Simulation summary

Q: What does sX-LDA give for SrPb2Te3(11-20) surface (P-3m1, #164) (4.6 Å film)?
A: The ionization energy is 5.3 eV.

Task: estimate the rev-vdW-DF2 result for a sheet of Sn2SSe (Pmc21) (3 layers) (remark: doubtful).
Answer: ionization energy 4.6 eV

Q: What does DFT-PBEsol give for PbSnTe2(11-20) surface (R3m, #160) (4.4 Å film)?
A: The ionization energy is 4.8 eV.

Q: What does DFT-HSE06 give for a neutral S-on-Mo antisite in a sheet of WMoS4 (24-atom cell)?
A: The ionization energy is 5.6 eV.